DFT results

[r²SCAN+U shifted to the HSE06 gap] AcMn2PaO8 in No. 82: refractive index at 589 nm (E ⊥ c) = 2.46, refractive index along the c axis at 589 nm = 2.23
[r²SCAN+rVV10] C16H15NO8 in No. 2: EFG tensor eigenvalue V_zz for N = -7.04 ×10²¹ V/m², N quadrupolar asymmetry parameter η_Q = 0.43, magnitude of e²qQ/h at the N site = 3.48 MHz, max. NQR freq. (N) = 2.98 MHz
[r²SCAN] Ti2VB2 in Immm: average volume per atom = 11.3 Å3/atom
[r²SCAN] KY2OsO6 in P21/c: magnetization M = 0.00 μB/atom
[r²SCAN] Ac2Ta2O7Cl2 in C2/m: m_h* along b = 1.1 m_e, m_h* at 11° from [10−1] = 39 m_e
[HSE] ordered YSb0.8As0.2 in No. 139: calculated band gap with SOC = 0.00 eV
[r²SCAN] HfMnZn17 in R3m: magnitude of e²qQ/h at the Mn site = 22.8 MHz, max. NQR freq. (Mn) = 6.84 MHz
[r²SCAN] LaY2Al2 in No. 127: real part of the relative permittivity at 633 nm = -3.1, Im(ε) at 633 nm = 12
[r²SCAN] Ta6NiRu in Pm-3: reflectance at a wavelength of 450 nm = 66 %, reflectance at a wavelength of 550 nm = 66 %, reflectance at a wavelength of 633 nm = 66 %, reflectance at a wavelength of 650 nm = 65 %
[r²SCAN] CaScPt2Zn2 in P-3m1: ω_p = 5.18 eV, Fermi-surface rms average of v_F = 5.41 ×10⁵ m/s, bulk resistivity × electron mean free path = 11.2 ×10⁻¹⁶ Ω m², minimum plasma energy ħω_p = 3.80 eV, maximum plasma energy ħω_p = 5.74 eV, product of bulk resistivity and mean free path (ρ_0λ) along the optimal axis = 9.43 ×10⁻¹⁶ Ω m²
[r²SCAN] La4RhGa12 in Im-3m: average Bader charge of La = 1.30 e, average Bader charge of Rh = -0.85 e, average Bader charge of Ga = -0.36 e
[r²SCAN] YMg4Ru in No. 65: mean atoms-in-molecules (AIM) basin volume for Y = 17.2 Å3, mean atoms-in-molecules (AIM) basin volume for Mg = 16.6 Å3, mean atoms-in-molecules (AIM) basin volume for Ru = 45.7 Å3
[HSE] C15H13IN2OS in P-1: calculated band gap E_g = 3.06 eV
[r²SCAN] Nb14IrPd in No. 65: interband part of Im ε(ω) at a photon energy of 0.5 eV = 148, interband part of Im ε(ω) at a photon energy of 0.75 eV = 85, interband part of Im ε(ω) at a photon energy of 1 eV = 57, interband part of Im ε(ω) at a photon energy of 1.25 eV = 43, interband part of Im ε(ω) at a photon energy of 1.5 eV = 36, interband part of Im ε(ω) at a photon energy of 2 eV = 26
[r²SCAN+rVV10] EuTh4As5 in No. 12: ΔH_f = -1.63 eV/atom
[r²SCAN+rVV10] Ba4In2Te2S5 in No. 127: bulk-to-shear modulus ratio = 1.79, P-wave velocity V_P = 3.63 km/s, transverse speed of sound = 2.06 km/s, mean sound speed = 2.29 km/s, T_D = 220 K, amorphous limit of the lattice thermal conductivity = 0.45 W m⁻¹ K⁻¹
[r²SCAN+U+rVV10] Rb2NiBr2Cl2 in No. 65: m*_h,a = 1.7 m_e, m_h* along b = 3.4 m_e
[r²SCAN] La2Ir2Al in No. 64: Al 3p electron count per atom (filled states) = 2.0, E_F-referenced center of mass of the occupied Al 3p partial DOS = -3.01 eV
[r²SCAN+rVV10] C10H12AgN5O3 in No. 15: density-of-states mass of conduction electrons = 14 m_e, effective density of states in the conduction band at room temperature = 1.3e+21 per cm³, splitting between the lowest and second-lowest conduction bands = 0.00 eV, hole mass = 8.3 m_e, hole DOS effective mass = 8.5 m_e, effective DOS N_v (T = 300 K) = 6.2e+20 per cm³
[r²SCAN] Co2IrAl3 in P4/mmm: shortest Co–Al distance = 2.47 Å, shortest Ir–Al distance = 2.57 Å
[r²SCAN] Ba8IrPt2In in P2/m: average volume per atom = 46.4 Å3/atom
[r²SCAN] TiNbAl in No. 62: ΔH_f = -0.31 eV/atom
[r²SCAN+rVV10] AgSeO3 in No. 2: electron effective mass at 10° from [01−1] = 1.4 m_e, electron effective mass at 25° from [011] = 3.3 m_e, electron effective mass at 21° from the a axis = 34 m_e
[r²SCAN+rVV10] Y3HfSb5 in No. 193: ω_p = 3.20 eV, Fermi-surface rms average of v_F = 4.91 ×10⁵ m/s, bulk resistivity × electron mean free path = 30.3 ×10⁻¹⁶ Ω m², minimum plasma energy ħω_p = 1.84 eV, maximum plasma energy ħω_p = 4.89 eV, product of bulk resistivity and mean free path (ρ_0λ) along the optimal axis = 16.8 ×10⁻¹⁶ Ω m²
[r²SCAN] AgZn2 in No. 63: reflectance trough wavelength = 600 nm, dip reflectivity R_dip = 56 %
[r²SCAN+rVV10] La6Sn2GeTe3 in C2/m: ΔH_f = -1.44 eV/atom
[r²SCAN+U] Ba2YUO6 in No. 87: ΔH_f = -3.60 eV/atom
[r²SCAN+rVV10] AlPS4 in No. 16: average Bader charge of Al = 2.36 e, average Bader charge of P = 1.48 e, average Bader charge of S = -0.96 e
[r²SCAN+U] ZnMn2O4 in No. 141: conduction-band effective mass parallel to the ab plane = 0.95 m_e, effective electron mass in the c direction = 3.2 m_e
[r²SCAN] SrFe5P3 in No. 63: mean atoms-in-molecules (AIM) basin volume for Sr = 17.2 Å3, mean atoms-in-molecules (AIM) basin volume for Fe = 11.6 Å3, mean atoms-in-molecules (AIM) basin volume for P = 18.5 Å3
[r²SCAN+rVV10 shifted to the HSE06 gap] orthorhombic GeS in Pnma: calculated absorption onset relative to the band gap = 0.68 eV, threshold energy for direct absorption of 10 per micrometer = 2.49 eV, α_dir(589 nm) = 0.38 per μm, ideal PCE at 0.5 μm absorber thickness (direct transitions only) = 14.8 %
[r²SCAN] MnAu14Al in No. 123: magnetization M = 0.00 μB/atom